MnFe3Co (Imm2) | GGA-PBEsol (remark: doubtful) | D(E) averaged from about 0.2 eV below to about 0.2 eV above E_F: 1.262 states/eV per atom | spin polarization near E_F: -18.73 % | largest local magnetic moment (spin contribution): 1.434 μ_B
MnCl2Br2 (#2), neutral hydrogen interstitial, 30-atom cell, chemical potentials of the pure elements | DFT-LDA (remark: doubtful: it includes the strain energy of another functional's geometry) | formation enthalpy: -0.7 eV
Ti6Rh7Al16 (#225), neutral magnesium interstitial, 29-atom cell, chemical potentials of the pure elements | vdW-DF2 | formation enthalpy: -0.1 eV
MoRuCoSi3 (#160) | DFT-LDA | D(E) averaged from about 0.4 eV below to about 0.4 eV above E_F: 0.373 states/eV per atom
InTeI (C2/m), Se substituting for I, 1 in 12 | r²SCANh (remark: doubtful) | computed max. energy gap near E_F: 1.058 eV
HfPtPd2(100) (#139), d_slab = 9.9 Å | DFT-LDA (remark: doubtful: it includes the strain energy of another functional's geometry) | E_surf: 2.4 J m-2
anti-K2NiF4-type K4OBr2(100), d_slab = 7.7 Å | HSE | computed band gap: 1.9 eV
ScNbRuRh (#216), neutral scandium antisite on the rhodium site, 32-atom cell, chemical potentials of the pure elements | PET-OMat-S (machine-learned potential) | formation enthalpy: 1.5 eV